tetragonal strontium iridium germanide (SrIrGe3) (space group No. 107), (100)-oriented surface, film 11.1 angstroms in thickness / PBEsol / density of states within about 0.2 eV of the Fermi level 0.417 states/eV per atom
tetragonal lanthanum copper phosphide (LaCu2P2) (space group No. 139), (100)-oriented surface, film 7.7 angstroms in thickness / LDA / density of states within about 0.2 eV of the Fermi level 0.326 states/eV per atom
trigonal In2GaP2As (space group No. 164), (10-10)-oriented surface, film 9.9 angstroms in thickness / HSE06 / density of states within about 0.2 eV of the Fermi level 0.143 states/eV per atom
BaPdAg2In4 (space group R-3m), (10-10) surface, 5.4 Å film / HSEsol / density of states within about 0.2 eV of the Fermi level 0.369 states/eV per atom
orthorhombic intermetallic MoPt3 (space group No. 47), (110)-oriented surface, film 6.8 angstroms in thickness / r²SCAN / density of states within about 0.2 eV of the Fermi level 0.803 states/eV per atom
YbCdSn (space group P-62m) / HSE06 / density of states within about 0.2 eV of the Fermi level 0.103 states/eV per atom
Hf3Pt2PdZnIn2 (space group Amm2), (010) surface, 6.4 Å film / r²SCAN / density of states within about 0.2 eV of the Fermi level 0.996 states/eV per atom
intermetallic Au3Ag8, (100)-oriented slab, slab thickness ca. 9 Å, Miller indices {510} referred to the underlying cubic lattice / OFR2 / density of states within about 0.2 eV of the Fermi level 0.289 states/eV per atom
tetragonal intermetallic CaRh2Al2 (space group No. 127), (100)-oriented surface, film 11.1 angstroms in thickness / HSE06 / density of states within about 0.2 eV of the Fermi level 0.278 states/eV per atom
Sc2Co2Zn, (100) film, about 10 Å thick (on the ordered crystal's own axes) / HSE06 / density of states within about 0.2 eV of the Fermi level 0.488 states/eV per atom
Ba2AgO4 (space group I4/mmm), (001) surface, 19.3 Å film / r²SCAN / density of states within about 0.2 eV of the Fermi level 0.143 states/eV per atom
TiPdAu2 (space group Pmmn), (100) surface, 9.4 Å film / rev-vdW-DF2 / density of states within about 0.2 eV of the Fermi level 0.800 states/eV per atom
Ti5NbAl6 (space group Immm), (001) surface, 11.9 Å film / PBEsol / density of states within about 0.2 eV of the Fermi level 0.802 states/eV per atom
monoclinic intermetallic Ag4CuAl3 (space group No. 10) / r2SCAN+D4+SOC / density of states within about 0.2 eV of the Fermi level 0.237 states/eV per atom
triclinic gold bismuth fluoride (AuBi2F12) (space group No. 2), two-dimensional (2D) nanosheet, number of layers: 1 / optB88-vdW / density of states within about 0.2 eV of the Fermi level 0.329 states/eV per atom
tetragonal ordered Mg0.5Zn0.5La (space group No. 123) / mBEEF / density of states within about 0.2 eV of the Fermi level 0.921 states/eV per atom / mean Fermi velocity 3.106 10⁵ m/s
monoclinic intermetallic Au5Ag2In3 (space group No. 15), (001)-oriented surface, film 10.3 angstroms in thickness / SOGGA / density of states within about 0.2 eV of the Fermi level 0.315 states/eV per atom
NbIr (space group Pmma), (100) surface, 20.5 Å film / PBEsol / density of states within about 0.2 eV of the Fermi level 0.707 states/eV per atom
tetragonal ordered Hf0.8Zr0.2Co (space group No. 123), (110)-oriented surface, film 6.6 angstroms in thickness / PBEsol (remark: doubtful) / density of states within about 0.2 eV of the Fermi level 0.734 states/eV per atom
rhombohedral intermetallic NiCu2Al (space group No. 160), (11-20)-oriented surface, film 3.9 angstroms in thickness / PBEsol / density of states within about 0.2 eV of the Fermi level 0.846 states/eV per atom
Co3AuSn2 (space group P-3m1) / r2SCAN+rVV10 / density of states within about 0.2 eV of the Fermi level 0.469 states/eV per atom / spin polarisation near the Fermi level -31.83 % / largest spin moment on one atom 1.252 μB
tetragonal intermetallic Zr4RuRh (space group No. 123), (101)-oriented surface, film 12.5 angstroms in thickness / optB88-vdW / density of states within about 0.2 eV of the Fermi level 0.871 states/eV per atom
barium platinum silicide (BaPt4Si4), (100)-oriented slab, thickness t ≈ 13 Å (ordered-cell indices) / LDA / density of states within about 0.2 eV of the Fermi level 0.353 states/eV per atom
cubic intermetallic CuAuSn (space group No. 216), (110)-oriented surface, film 10.7 angstroms in thickness / TM (remark: doubtful) / density of states within about 0.2 eV of the Fermi level 0.404 states/eV per atom
rhombohedral ordered Mg0.25Zn0.75Rh (space group No. 166), (11-20)-oriented surface, film 4.2 angstroms in thickness / r²SCAN (remark: doubtful) / density of states within about 0.2 eV of the Fermi level 1.273 states/eV per atom
tetragonal intermetallic Sc2PtSn (space group No. 123), (110)-oriented surface, film 9.3 angstroms in thickness / PBEsol / density of states within about 0.2 eV of the Fermi level 0.440 states/eV per atom
hexagonal intermetallic La2Cu3Ga6 (space group No. 189), (10-10)-oriented surface, film 13.1 angstroms in thickness / r²SCAN / density of states within about 0.2 eV of the Fermi level 0.522 states/eV per atom
Mg3Sc4Cu (space group P4/mmm) / PBEsol / density of states within about 0.2 eV of the Fermi level 1.102 states/eV per atom
Ta2NbWC2 (space group P3m1) / r2SCAN+SOC / density of states within about 0.2 eV of the Fermi level 0.299 states/eV per atom
La3RhPt2In3 (space group P-62m), (10-10) surface, 6.6 Å film / PBEsol / density of states within about 0.2 eV of the Fermi level 0.733 states/eV per atom
Ti2Ta4Nb (space group P-1), (010) surface, 6.1 Å film / HSE12s / density of states within about 0.2 eV of the Fermi level 0.888 states/eV per atom
hexagonal niobium sulfide (NbS2) (space group No. 187), two-dimensional (2D) nanosheet, N = 2 layers / rVV10 / density of states within about 0.2 eV of the Fermi level 0.946 states/eV per atom